| Crystal | System | Method | Remark | Result |
|---|---|---|---|---|
| the reaction CH2CHCCH2* + O* → CH2CCHCH* + OH* on Ir(111) | - | harmonic transition-state theory on RPBE//rev-vdW-DF2 | - | log10 k_fwd (s⁻¹ per site, unit coverages) at 200 °C -0.9; log10 k_fwd (s⁻¹ per site, unit coverages) at 300 °C 1.6; log10 k_fwd (s⁻¹ per site, unit coverages) at 400 °C 3.4; log₁₀(k_−1/s⁻¹), reverse step, per site with θ = 1 for each reacting adsorbate, T = 300 °C 4.0 |
| surface reaction Mo(NH)Br2(ads) → Mo(HBr)NBr(ads) on Mo/N-terminated β-Mo2N(001) | - | harmonic transition-state theory on rev-vdW-DF2 | this method missed its lab check on barriers | log10 of the forward rate coefficient in s⁻¹ at 200 °C -10.5; log10 of the forward rate coefficient in s⁻¹ at 300 °C -6.1; log10 of the forward rate coefficient in s⁻¹ at 400 °C -3.1; log10 of the reverse rate coefficient in s⁻¹ at 300 °C 7.2 |
| CH3C(CH)OH* → CH2C(CH)OH* + H* on Ru(10-11) | - | harmonic transition-state theory on rev-vdW-DF2 | this method missed its lab check on barriers | log10 of the forward rate coefficient in s⁻¹ at 200 °C 7.4; log10 of the forward rate coefficient in s⁻¹ at 300 °C 8.3; log10 of the forward rate coefficient in s⁻¹ at 400 °C 9.0; log₁₀(k_−1/s⁻¹), reverse step, per site with θ = 1 for each reacting adsorbate, T = 300 °C 3.6 |
| loss of one H from SiHOC(CH3)(CHC(CH3)(O))* to form SiOC(CH3)(CHC(CH3)(O))* and H* on copper (111) | - | harmonic transition-state theory on rev-vdW-DF2 | this method missed its lab check on barriers | log10 of the forward rate coefficient in s⁻¹ at 200 °C 7.7; log10 of the forward rate coefficient in s⁻¹ at 300 °C 8.7; log10 of the forward rate coefficient in s⁻¹ at 400 °C 9.4; log₁₀(k_−1/s⁻¹), reverse step, per site with θ = 1 for each reacting adsorbate, T = 300 °C 9.9 |
| reaction Rh(hfac)(CO)* → Rh(hfac)* + CO* on Rh(111) | hfac: hexafluoroacetylacetonate | harmonic transition-state theory on rev-vdW-DF2 | this method missed its lab check on barriers | log10 of the forward rate coefficient in s⁻¹ at 200 °C 7.9; log10 of the forward rate coefficient in s⁻¹ at 300 °C 8.7; log10 of the forward rate coefficient in s⁻¹ at 400 °C 9.3; log₁₀(k_−1/s⁻¹), reverse step, per site with θ = 1 for each reacting adsorbate, T = 300 °C 10.3 |
| WBr2* + H* → WBr* + HBr* on Si-terminated tetragonal WSi2(112) | - | harmonic transition-state theory on optB88-vdW//rev-vdW-DF2 | the same calculation in rev-vdW-DF2 missed its lab check on barriers; only an estimate, as no saddle converged | log10 k_fwd (s⁻¹ per site, unit coverages) at 200 °C -2.6; log10 k_fwd (s⁻¹ per site, unit coverages) at 300 °C 0.3; log10 k_fwd (s⁻¹ per site, unit coverages) at 400 °C 2.3; log₁₀(k_−1/s⁻¹), reverse step, per site with θ = 1 for each reacting adsorbate, T = 300 °C 13.0 |
| reaction Ni(acac)2* + H* → Ni(acac)* + Hacac* on Ni/Si-terminated NiSi(111) | Hacac: acetylacetone (enol), acac: acetylacetonate | harmonic transition-state theory on r2SCAN+rVV10//rev-vdW-DF2 | the same calculation in rev-vdW-DF2 missed its lab check on barriers; an adsorbed state has a lower form, perhaps behind a barrier; only an estimate, as no saddle converged | log10 k_fwd (s⁻¹ per site, unit coverages) at 200 °C 1.2; log10 k_fwd (s⁻¹ per site, unit coverages) at 300 °C 3.1; log10 k_fwd (s⁻¹ per site, unit coverages) at 400 °C 4.4 |
| the reaction CH3F* → CH3* + F* on W(110) | - | harmonic transition-state theory on rev-vdW-DF2 | this method missed its lab check on barriers | log10 of the forward rate coefficient in s⁻¹ at 200 °C 5.9; log10 of the forward rate coefficient in s⁻¹ at 300 °C 7.2; log10 of the forward rate coefficient in s⁻¹ at 400 °C 8.2; log₁₀(k_−1/s⁻¹), reverse step, per site with θ = 1 for each reacting adsorbate, T = 300 °C -11.9; common logarithm of the reaction probability per molecule striking the surface from the gas at 300 °C -5.0 |
| surface reaction Mo(N(CH3)2)4(ads) → Mo(CH3NCH2)(N(CH3)2)3(ads) + H(ads) on Mo(110) at a preadsorbed O coverage of 4.6 nm⁻² | slab area 1.75 × 10⁻¹⁴ cm² per cell | harmonic transition-state theory on RPBE//rev-vdW-DF2 | may be too fast, as any rise to the separated fragments isn't counted | log10 of the forward rate coefficient in s⁻¹ at 200 °C 8.1; log10 of the forward rate coefficient in s⁻¹ at 300 °C 8.9; log10 of the forward rate coefficient in s⁻¹ at 400 °C 9.5; log10 of the probability of reaction per impinging gas molecule at 300 °C, provided the layer does not block it -13.6 |
| CH3NC* → CH2NC* + H* on Al/Rh-terminated RhAl(110) | - | harmonic transition-state theory on rev-vdW-DF2 | this method missed its lab check on barriers; the barrier may be too low, as DFT didn't follow the whole path | log10 of the forward rate coefficient in s⁻¹ at 200 °C -1.0; log10 of the forward rate coefficient in s⁻¹ at 300 °C 1.2; log10 of the forward rate coefficient in s⁻¹ at 400 °C 2.8; log₁₀(k_−1/s⁻¹), reverse step, per site with θ = 1 for each reacting adsorbate, T = 300 °C 7.2 |
| reaction AlCpCl2* → AlCl2* + (Cp)* on Al/Ir-terminated IrAl(110) | - | harmonic transition-state theory on r2SCAN+rVV10//rev-vdW-DF2 | the same calculation in rev-vdW-DF2 missed its lab check on barriers | log10 of the forward rate coefficient in s⁻¹ at 200 °C 3.6; log10 of the forward rate coefficient in s⁻¹ at 300 °C 5.6; log10 of the forward rate coefficient in s⁻¹ at 400 °C 6.9; log₁₀(k_−1/s⁻¹), reverse step, per site with θ = 1 for each reacting adsorbate, T = 300 °C 7.1; common logarithm of the reaction probability per molecule striking the surface from the gas at 300 °C 0.0 |
| *CH3CHCH2N(CH3)CH3 → *CH3CHCHN(CH3)CH3 + *H on theta-CuAl2(001) (Al-terminated) | - | harmonic transition-state theory on r2SCAN+rVV10//rev-vdW-DF2 | the same calculation in rev-vdW-DF2 missed its lab check on barriers | log10 of the forward rate coefficient in s⁻¹ at 200 °C -0.2; log10 of the forward rate coefficient in s⁻¹ at 300 °C 2.3; log10 of the forward rate coefficient in s⁻¹ at 400 °C 4.1; log₁₀(k_−1/s⁻¹), reverse step, per site with θ = 1 for each reacting adsorbate, T = 300 °C 4.5 |